DFT results

When the reaction [C6H5O]* + HfCl4 → Cl* + [C6H5O]HfCl3* at a full inhibitor layer of phenol (bound by phenol → C6H5O* + ½ H2; 2.7 per nm²) on pristine W(110) (1.48 nm² periodic slab model) is calculated with rev-vdW-DF2//r2SCAN+rVV10 (remark: not checked against measurements), the reaction energy with the products still adsorbed, referenced to the separated reactants is -1.27 eV.
We ran optB88-vdW//r2SCAN+rVV10 on the reaction MoO2Cl2 → MoO2Cl* + Cl* on amine-functionalized monoclinic HfO<sub>2</sub>(001) bearing 3.8 bridging NH<sub>2</sub> and 3.8 bridging OH groups per square nanometer (1.06 nm² periodic slab model) (remark: not checked against measurements; the slab has a lower form) and found that its reaction energy with the products still adsorbed, referenced to the separated reactants is -1.18 eV.
We ran optB88-vdW//r2SCAN+rVV10 on the reaction Si-H* + MoOCl4 → Si-Cl* + MoHOCl3 on hydrogen-passivated Si<sub>0.5</sub>Ge<sub>0.5</sub>(100)-(2×1) surface with a single H on every dimer atom (1.22 nm² periodic slab model) (remark: not checked against measurements; one random arrangement of the alloy) and found that its reaction energy with the products still adsorbed, referenced to the separated reactants is -0.56 eV, its E(separated products) − E(separated reactants) is -0.21 eV and its product desorption energy is 0.35 eV.
We ran rev-vdW-DF2//r2SCAN+rVV10 on the reaction Mn(EtCp)2 → Mn(EtCp)* + EtCp* (Mn(EtCp)2 = bis(ethylcyclopentadienyl)manganese) on pristine Ru(0001) (1.01 nm² periodic slab model) (remark: not checked against measurements; the gas's spin state is unsure) and found that its reaction energy with the products still adsorbed, referenced to the separated reactants is -5.13 eV.
When the reaction Ru(cymene)(chd) → C16H21Ru* + H* (by C-H scission; Ru(cymene)(chd) = (1,3-cyclohexadiene)(p-cymene)ruthenium) on bare Pt(111) (1.07 nm² cell) is calculated with optB88-vdW//r2SCAN+rVV10 (remark: not checked against measurements; its electronic state is in doubt), the reaction energy with the products still adsorbed, referenced to the separated reactants is -2.27 eV.
We ran rev-vdW-DF2//r2SCAN+rVV10 on the reaction HfCp2Cl2 → Hf(C5H5)Cl2* + C5H5* (HfCp2Cl2 = dichlorobis(cyclopentadienyl)hafnium) on pristine cubic TaN(100), distorted (1.54 nm² periodic slab model) (remark: not checked against measurements; a structure isn't fully relaxed; its electronic state is in doubt; the ideal slab's distortion is peculiar to this cell) and found that its adsorbed-product state energy with respect to the isolated reactants (with annealing of the surface) is -2.50 eV.
When the reaction Ru(EtCp)(C7H8)* + H2 → RuH(C7H8)* + EtCpH on wurtzite CoO(0001) with 5.7 bridging OH per nm² (a model of cobalt's native oxide), carrying the product of Ru(EtCp)2 → C14H17Ru* + H* (by C-H scission, and then H2O leaves to the gas, taking the surface's OH with it) (1.40 nm² periodic slab model) is calculated with rev-vdW-DF2//r2SCAN+rVV10 (remark: not checked against measurements; other bonds change too; the precursor's own reaction is doubtful; this method nearly closes the oxide's gap), the E(separated products) − E(separated reactants) is 1.77 eV and the product desorption energy is 0.77 eV.
We ran r2SCAN+rVV10 on the reaction Ru(tmm)(CO)3 → C7H5O3Ru* + H* (by C-H scission; Ru(tmm)(CO)3 = tricarbonyl(trimethylenemethane)ruthenium) on pristine Cu(110) (1.08 nm² periodic slab model) (remark: not checked against measurements) and found that its reaction energy with the products still adsorbed, referenced to the separated reactants is -2.16 eV.